Simulation summary

compound	space group	case	method	remark	result
Ir2RhCo3	P3m1	(11-20) surface, 6.6 Å film	MACE-MPA-0 (machine-learned potential)	-	surface energy γ 2.38 J/m^2
Sc4C2SbTe	P-6m2, hexagonal	neutral Sb(Sc) (site 2 of 2), supercell size: 32 atoms	MS-PBEl	-	near-Fermi-level density of states (DOS, window half-width ≈ 0.4 eV) 0.338 states/eV per atom
TaVSi(001)	Pnma, orthorhombic	15.7 Å thin film	HSE12s	doubtful: it includes the strain energy of another functional's geometry	surface energy γ 3.25 J/m^2
SrLaGaO4(100)	I4mm, tetragonal	9.6 Å thin film	hybrid DFT (HSE06)	-	theoretical E_gap 3.93 eV
SrZrGeO5	C2/c, monoclinic	neutral V(Sr), 32-atom cell, μ_i = μ_i(pure element)	DFT (r2SCAN)	-	formation enthalpy 10.48 eV
Zr3TiTe8	C2/m, monoclinic	-	HSE03	-	near-Fermi-level density of states (DOS, window half-width ≈ 0.4 eV) 0.241 states/eV per atom
WMoC2	Imm2	Se substituting for C (next to 4 Mo and 2 W), 1 in 16	hybrid DFT (HSE06)	-	near-Fermi-level density of states (DOS, window half-width ≈ 0.4 eV) 0.120 states/eV per atom
LiRaFeF6	P312	(11-20) surface, 5.3 Å film	DFT-PBEsol	-	valence band maximum below the vacuum level 6.36 eV